DFT results

Task: estimate the DFT (r2SCAN) result for Zn<sub>3</sub>MoN<sub>4</sub> in No. 61.
Answer: calculated E<sub>gap</sub> 2.25 eV

Q: What does DFT (r2SCAN) give for LiY2SbO6 in R3?
A: The calculated E<sub>gap</sub> is 4.44 eV.

Q: What does DFT (r2SCAN) give for Bi2O3 in Fd-3m?
A: The electronic part of the relative permittivity at the r²SCAN level is 4.90.

Q: What does HSEsol give for T2-MgAl<sub>2</sub>C<sub>2</sub> in No. 164?
A: The E<sub>form</sub> is -0.15 eV per atom.